Simulation summary

| compound | space group | method | result | measured |
|---|---|---|---|---|
| RbSr4Sb2I3 | #166 | HSE06 hybrid DFT | theoretical E_gap 1.95 eV | - |
| Pt8B7 | #8 | DFT (PBE) | magnetization M 0.00 μB/atom | - |
| Sr2PN3 | #64 | HSE06 hybrid DFT | magnetization M 0.00 μB/atom | - |
| inverse perovskite Sr3SbN | - | DFT (PBE) | volume 28.2 Å^3/atom | - |
| Sr4HfN4 | #2 | DFT (PBE) | E_form -0.95 eV/atom | - |
| iodine trichloride | #2 | diffusion Monte Carlo on cohesion (with LDA's fixed nodes) | E_coh (DMC) 1.54 eV/atom | - |
| CrVW2O8 | #65 | r2SCAN+U | volume 10.8 Å^3/atom | - |
| Na2ZrS3 | #12 | HSE06 hybrid DFT | theoretical E_gap 2.68 eV | - |
| CaBr2 | R-3m | r2SCAN+rVV10 | E_form -2.30 eV/atom | CaBr2 (Pnnm): formation enthalpy -680.4 kJ/mol (298 K) |
| Ti2FeCu3Al2 | #224 | r2SCAN meta-GGA | largest site-resolved magnetic moment 1.91 μ_B; μ_0M_s 0.00 T; magnitude of the spin polarization at the Fermi level 0.0 %; min(E_non-FM) − E_FM -48 meV per magnetic atom | - |
| Ba2CoFe2O7 | #113 | r2SCAN+U | theoretical E_gap 1.00 eV | - |
| RaNiMn2O6 | Cm | r2SCAN meta-GGA | volume 13.7 Å^3/atom | - |
| GdYbON | #160 | r2SCAN meta-GGA | E_form -2.50 eV/atom | - |
| MoCrB4 | #187 | r2SCAN meta-GGA | shear modulus G 238 GPa; Young's modulus E 558 GPa | - |
| TaOI2 | C2/m | HSE06+D3 | E_form -1.37 eV/atom | - |
| Cs2ScRe(CN)6 | #225 | r2SCAN meta-GGA | volume 19.5 Å^3/atom | - |